Calculated properties

r²SCAN predicts that Ta3Pt4 (I4/mmm) (remark: without LO-TO splitting) has a highest Γ-point phonon frequency of 187 cm^-1. PBEsol gives Rb<sub>2</sub>BaThSe<sub>4</sub> (P2/m, #10) (remark: without LO-TO splitting) a highest Γ-point phonon frequency of 165 cm^-1.